1. Si44O66 model of amorphous SiOₓ with x = 1.5, reaction Si-O + HF → Si-F + H-O of one molecule with one Si-O bond, for a representative 1.63 Å Si–O bond, attacked Si coordinated by 3 O and 1 Si, leaving O by 2 Si, Si–O–Si angle 146°: PBE0-D3(BJ) on r²SCAN+rVV10 geometries (remark: barely checked against measurements; the glass is a bond-switching model; probably about 0.2 eV too low, to judge by coupled cluster on molecules) transition-state energy relative to the gas-phase molecule and pristine glass 1.19 eV, E_act with respect to the molecule's most favorable state next to the bond 1.52 eV
2. amorphous HfO2 surface with an OH density of 6.7 nm⁻², reaction O-[C4H12NSi]* + Hf(NEtMe)4 → O-Hf(NEtMe)3* + [C4H12NSi]NEtMe (Hf(NEtMe)4 = tetrakis(ethylmethylamido)hafnium) at a full inhibitor layer of bis(dimethylamino)dimethylsilane (bound by SiMe2(NMe2)2 + H* → SiC4H12N* + C2H7N; 1.7 per nm²), less one molecule per cell,, 1.19 nm² of surface per supercell: HSE06-D3(BJ)//r²SCAN+rVV10 (remark: not checked against measurements; from a constrained structure, not a true saddle; one patch of a glass that a learned potential made) transition-state energy referenced to the reactants at infinite separation -0.29 eV
3. Zr2Al2O7 in the amorphous state, reaction Zr-O + H2O → Zr-OH + H-O of one molecule with one Zr-O bond, mean of representative bonds, n = 2: r²SCAN+rVV10 (remark: barely checked against measurements; a learned potential made the glass; probably about 0.2 eV too low, to judge by coupled cluster on molecules; the search is unsure in glasses with a metal; many such bonds gave no path; the molecule may have easier ways to react; at some sites the attacked bond doesn't fully break; a higher saddle may lie on the way; at some sites a higher saddle may lie on the way) transition-state energy relative to the gas-phase molecule and pristine glass 1.99 eV
4. clean Ru(0001), reaction Ru(tmm)(CO)3 → C7H5O3Ru* + H* (by C-H scission; Ru(tmm)(CO)3 = tricarbonyl(trimethylenemethane)ruthenium) at a full inhibitor layer of butanethiol (bound by BuSH → C4H9S* + ½ H2; 5.7 per nm²), less one molecule per cell,, 1.57 nm² of surface per supercell: optB88-vdW//r²SCAN+rVV10 (remark: not checked against measurements; an unconfirmed saddle) transition-state energy referenced to the reactants at infinite separation 0.63 eV, ETS − EIS, with the adsorbed state as initial state (IS) 1.33 eV, ΔE‡ shift of the TS level by the inhibitor (inhibited − uninhibited, best site on each) 3.36 eV
5. amorphous SiO2 surface with an OH density of 4.1 nm⁻², reaction O-H* + MoO2Br2 → O-MoO2Br* + HBr at a full inhibitor layer of acetic acid (bound by AcOH + OH* → C2H3O2* + H2O; 3.4 per nm²), less one molecule per cell,, 1.45 nm² of surface per supercell: HSE06-D3(BJ)//r²SCAN+rVV10 (remark: not checked against measurements; one patch of a glass that a learned potential made; the slab has a lower form) transition-state energy referenced to the reactants at infinite separation 0.02 eV, ETS − EIS, with the adsorbed state as initial state (IS) 0.94 eV, ΔE‡ shift of the TS level by the inhibitor (inhibited − uninhibited, best site on each) 0.08 eV, ΔE_rxn (separated reactants → adsorbed products) -0.37 eV, reaction energy between isolated reactants and isolated products 0.03 eV
6. amorphous Al2O3 with 7.2 OH per nm², reaction O-[C4H12NSi]* + WF6 → O-WF5* + [C4H12NSi]F at a full inhibitor layer of bis(dimethylamino)dimethylsilane (bound by SiMe2(NMe2)2 + H* → SiC4H12N* + C2H7N; 1.8 per nm²), 1.11 nm² cell: r²SCAN+rVV10 (remark: not checked against measurements; an unconfirmed saddle; one patch of a glass that a learned potential made; the slab has a lower form) transition-state energy referenced to the reactants at infinite separation 0.78 eV, ETS − EIS, with the adsorbed state as initial state (IS) 1.16 eV
7. clean Mo(110), reaction Mo(CO)6 → Mo(CO)5* + CO* at a full inhibitor layer of butylamine (bound by BuNH2 → C4H10N* + ½ H2; 5.9 per nm²), 1.54 nm² of surface per supercell: optB88-vdW//r²SCAN+rVV10 (remark: not checked against measurements; the inhibitors move aside, over an unknown barrier; the top may be a constrained point on the way into the layer) transition-state energy referenced to the reactants at infinite separation 3.30 eV, ΔE‡ shift of the TS level by the inhibitor (inhibited − uninhibited, best site on each) 7.62 eV
8. AlN(0001), with NH2 on three in four of the top Al atoms and NH3 on the rest, carrying the product of N-H* + Mo(NtBu)2(NMe2)2 → N-Mo(NtBu)2(NMe2)* + HNMe2, reaction Mo(NtBu)2(NMe2)* + H2 → MoH(NtBu)2* + HNMe2, 1.00 nm² of surface per supercell: HSE06-D3(BJ)//r²SCAN+rVV10 (remark: not checked against measurements; the polar slab has an unscreened field; the precursor's own reaction is doubtful; the reference surface relaxed to a lower form) transition-state energy referenced to the reactants at infinite separation 1.66 eV, ΔE_rxn (separated reactants → adsorbed products) 0.17 eV, reaction energy between isolated reactants and isolated products 0.60 eV, desorption energy of the gaseous by-product 0.43 eV